DFT results

| Compound | System | Method | Remark | Initial-state contribution to the chlorine 2p3/2 chemical shift from chlorine bonded to molybdenum in MoO2Cl2 vapour [eV] |
|---|---|---|---|---|
| F-terminated Si(100)-(2×1) (one F per dimer atom) | Cl atom (bonded to Mo; one of 2 alike) of intact adsorbed MoO2Cl2, coverage 0.85 × 10¹⁴ cm⁻² | r2SCAN ΔSCF on r2SCAN+rVV10 geometries | not checked against measurements; a bond of the surface opens | 0.10 |